Computed values

| Compound | Space group | Case | Theory | Maximum change in position of a host atom [Å] |
|---|---|---|---|---|
| orthorhombic Ag₂TeS | No. 36 | Hᵢ⁰ defect, 32-site supercell | r2SCAN | 1.095 |
| La6Ge2Te3S | P-1 | neutral La interstitial, 36-atom cell | r2SCAN | 0.403 |